Simulation summary

Formula, Functional, Remark, Result
non-crystalline germanium-selenium (5 at.% Ge and 95 at.% Se), r2SCAN with HSE06's shift, "a learned potential made the glass; this method failed a lab check: Tauc gap, between like materials", calculated Tauc-plot optical bandgap 1.51 eV
"non-crystalline germanium-arsenic-selenium (35 at.% Ge, 33 at.% As and 32 at.% Se)", r2SCAN with HSE06's shift, "a learned potential made the glass; this method failed a lab check: Tauc gap, between like materials", calculated Tauc-plot optical bandgap 0.892 eV
non-crystalline Al-Mg-Si-O (cation ratio Al:Mg:Si = 61:31:8), r2SCAN with HSE06's shift, a learned potential made the glass, calculated Tauc-plot optical bandgap 5.25 eV; index of refraction (n) for 633 nm light 1.661
"melt-quenched amorphous ZrHfSiON (31.2 at.% Zr, 5.4 at.% Hf, 1.9 at.% Si, 30.8 at.% O and 30.8 at.% N)", r2SCAN with HSE06's shift, a learned potential made the glass, calculated Tauc-plot optical bandgap 3.06 eV; index of refraction (n) for 633 nm light 2.577
non-crystalline Al27.7Si14.9O29.9N27.6, r2SCAN with HSE06's shift, a learned potential made the glass, calculated Tauc-plot optical bandgap 4.81 eV; index of refraction (n) for 633 nm light 1.858
non-crystalline Ta-Y-Al-O (cation ratio Ta:Y:Al = 45:45:10), r2SCAN with HSE06's shift, a learned potential made the glass, calculated Tauc-plot optical bandgap 4.92 eV; index of refraction (n) for 633 nm light 2.033
"non-crystalline germanium-tellurium-selenium (23 at.% Ge, 27 at.% Te and 50 at.% Se)", r2SCAN with HSE06's shift, "a learned potential made the glass; this method failed a lab check: Tauc gap, between like materials", calculated Tauc-plot optical bandgap 1.21 eV
amorphous Al67Hf27Y6 oxide, r2SCAN with HSE06's shift, a learned potential made the glass, calculated Tauc-plot optical bandgap 5.94 eV; index of refraction (n) for 633 nm light 1.838
amorphous Al54La46 oxynitride with 38% N, r2SCAN with HSE06's shift, a learned potential made the glass, calculated Tauc-plot optical bandgap 3.55 eV; index of refraction (n) for 633 nm light 2.120
non-crystalline Si35.8O49.4N14.8, r2SCAN with HSE06's shift, a learned potential made the glass, calculated Tauc-plot optical bandgap 5.48 eV; index of refraction (n) for 633 nm light 1.578
amorphous Si53Al35P12 oxide, r2SCAN with HSE06's shift, a learned potential made the glass, calculated Tauc-plot optical bandgap 6.70 eV; index of refraction (n) for 633 nm light 1.528
non-crystalline Hf-Nb-Si-Sr-O (cation ratio Hf:Nb:Si:Sr = 54:17:17:12), r2SCAN with HSE06's shift, a learned potential made the glass, calculated Tauc-plot optical bandgap 4.48 eV; index of refraction (n) for 633 nm light 1.974
non-crystalline Hf-Al-Zr-Si-O (cation ratio Hf:Al:Zr:Si = 59:18:18:5), r2SCAN with HSE06's shift, a learned potential made the glass, calculated Tauc-plot optical bandgap 5.42 eV; index of refraction (n) for 633 nm light 2.010
non-crystalline Ti-La-Te-O (cation ratio Ti:La:Te = 19:10:71), r2SCAN with HSE06's shift, a learned potential made the glass, calculated Tauc-plot optical bandgap 3.53 eV; index of refraction (n) for 633 nm light 2.187
non-crystalline Zr-Ti-Ta-O (cation ratio Zr:Ti:Ta = 57:37:6), r2SCAN with HSE06's shift, a learned potential made the glass, calculated Tauc-plot optical bandgap 4.23 eV; index of refraction (n) for 633 nm light 2.266
"non-crystalline germanium-antimony-selenium (16 at.% Ge, 27 at.% Sb and 57 at.% Se)", r2SCAN with HSE06's shift, "a learned potential made the glass; this method failed a lab check: Tauc gap, between like materials", calculated Tauc-plot optical bandgap 1.16 eV
non-crystalline Ta-Ba-Ti-Ge-O (cation ratio Ta:Ba:Ti:Ge = 40:31:17:12), r2SCAN with HSE06's shift, a learned potential made the glass, calculated Tauc-plot optical bandgap 4.63 eV; index of refraction (n) for 633 nm light 1.968
non-crystalline Si39.8O21.1N39.1, r2SCAN with HSE06's shift, a learned potential made the glass, calculated Tauc-plot optical bandgap 5.15 eV; index of refraction (n) for 633 nm light 1.840
non-crystalline Si22.7Al9.6Zr7.6O30.7N29.5, r2SCAN with HSE06's shift, a learned potential made the glass, calculated Tauc-plot optical bandgap 3.74 eV; index of refraction (n) for 633 nm light 1.969
non-crystalline Sn-In-Ge-Si-O (cation ratio Sn:In:Ge:Si = 67:17:9:7), r2SCAN with HSE06's shift, a learned potential made the glass, calculated Tauc-plot optical bandgap 2.47 eV; index of refraction (n) for 633 nm light 2.012
non-crystalline Si21.5Y11.6B8.3O30.5N28.2, r2SCAN with HSE06's shift, a learned potential made the glass, calculated Tauc-plot optical bandgap 4.59 eV; index of refraction (n) for 633 nm light 1.886
non-crystalline Al-Sr-Si-O (cation ratio Al:Sr:Si = 59:31:10), r2SCAN with HSE06's shift, a learned potential made the glass, calculated Tauc-plot optical bandgap 5.45 eV; index of refraction (n) for 633 nm light 1.651
amorphous Ge27Sb26As15Se32, r2SCAN with HSE06's shift, "a learned potential made the glass; this method failed a lab check: Tauc gap, between like materials", calculated Tauc-plot optical bandgap 0.586 eV
non-crystalline Si23.2B8.3Al7.9O40.6N20, r2SCAN with HSE06's shift, a learned potential made the glass, calculated Tauc-plot optical bandgap 5.54 eV; index of refraction (n) for 633 nm light 1.672
non-crystalline La-Ti-Te-O (cation ratio La:Ti:Te = 58:8:34), r2SCAN with HSE06's shift, a learned potential made the glass, calculated Tauc-plot optical bandgap 3.65 eV; index of refraction (n) for 633 nm light 2.074
non-crystalline In-Al-Ga-Zn-O (cation ratio In:Al:Ga:Zn = 52:35:8:5), r2SCAN with HSE06's shift, a learned potential made the glass, calculated Tauc-plot optical bandgap 2.80 eV; index of refraction (n) for 633 nm light 1.914
non-crystalline B-doped SiO2 (20 cation % B), r2SCAN with HSE06's shift, a learned potential made the glass, calculated Tauc-plot optical bandgap 8.20 eV; index of refraction (n) for 633 nm light 1.464
amorphous Al54Ca23Si23 oxide, r2SCAN with HSE06's shift, a learned potential made the glass, calculated Tauc-plot optical bandgap 5.91 eV; index of refraction (n) for 633 nm light 1.627
non-crystalline Mg/Al-doped SiO2 (12 cation % Mg and 6 cation % Al), r2SCAN with HSE06's shift, a learned potential made the glass, calculated Tauc-plot optical bandgap 7.00 eV; index of refraction (n) for 633 nm light 1.482
non-crystalline Al22.2Lu17.9Zr3.5O35N21.4, r2SCAN with HSE06's shift, a learned potential made the glass, calculated Tauc-plot optical bandgap 4.06 eV; index of refraction (n) for 633 nm light 2.066
non-crystalline (Al0.77B0.23)2O3, r2SCAN with HSE06's shift, a learned potential made the glass, calculated Tauc-plot optical bandgap 6.01 eV; index of refraction (n) for 633 nm light 1.631
non-crystalline Ba-Ti-Te-O (cation ratio Ba:Ti:Te = 34:7:59), r2SCAN with HSE06's shift, a learned potential made the glass, calculated Tauc-plot optical bandgap 3.81 eV; index of refraction (n) for 633 nm light 1.965